Crystal; Space group; Case; Functional; Remark; a_iso(¹⁷O) [MHz]; ¹⁷O dipolar hyperfine coupling T (A∥ = a_iso + 2T) [MHz]; Electric quadrupole interaction constant eQV_zz/h of O-17 [MHz]; Voronoi spin population of the atom [electrons]
alpha-Al2O3; R-3c; Ca on Al's site next to a vacancy of Al, charge -3, spin 1/2, about C1 symmetry, nucleus: O with 3 Al at 1.79 to 1.91 Å, 2.2 Å from the atom with the most spin; DD-PBE0 on HSE06 geometries; -; -65.7; -37.0; 5.69; 0.217
monoclinic zirconium(IV) oxide; -; Ga_Zr defect, charge +1, spin 1, about C1 symmetry, nucleus: O with 2 Zr at 2.06 to 2.11 Å and 1 O at 2.32 Å, 3.04 Å from the atom with the most spin; DD-PBE0 on HSE06 geometries; a lower, rearranged state exists; -20.4; -52.4; -11.9; 0.676
monoclinic hafnium(IV) oxide; -; (Ca_Hf + V_O) complex, charge +1, spin 1/2, on the O site with 3 Hf at a mean 2.08 Å, about C1 symmetry, nucleus: O with 3 Hf at 2.04 to 2.19 Å, 2.54 Å from the atom with the most spin; DD-PBE0 on HSE06 geometries; this charge is never the stable one; -17.7; -16.6; -1.86; 0.096